DFT results

## c-boron nitride
DFT (PBE) results
formation energy: -1.2 eV per atom
lab value: formation enthalpy = -266.1 kJ/mol (cubic (c-BN), 298 K)

## Ta$_{3}$Nb$_{5}$C$_{8}$ (P3m1, trigonal), lattice parameters set to Ta$_{3}$Nb$_{5}$N$_{8}$ values
DFT (r2SCAN) results
mean distance to the nearest neighbour: 2.229 Å
mean distance from the C site to its 6 nearest neighbours: 2.230 Å

## B$_{2}$NP (Pmm2, orthorhombic), under 0.5 GPa
HSE06@PBE results
theoretical band gap: 2.0 eV

## Ge$_{2}$SiN$_{4}$ (R3m, rhombohedral), +4.5% biaxial strain parallel to (11-20)
PET-OMAD-S (machine-learned potential) results
volume: 10 Å³ per atom

## scandium aluminate (ScAlO$_{3}$) (R32, rhombohedral), -1.2% [0001] uniaxial strain
DFT (PBE) results
mean transverse strain: 0.282 %

## Ba2Hf2P3I3 (P-6m2)
PET-MAD-S 1.6 (machine-learned potential) results
formation energy: -1.2 eV per atom

## Sc$_{5}$BN$_{6}$ (P3m1, trigonal)
rSCAN results
remark: doubtful
hole mass (harmonic mean over directions): 3.080 m_e

## VTaSe$_{4}$ (P-6m2, hexagonal), non-spin-polarized
PBE+D3(BJ) results
energy relative to the ferromagnetic start: 70.08 meV per V atom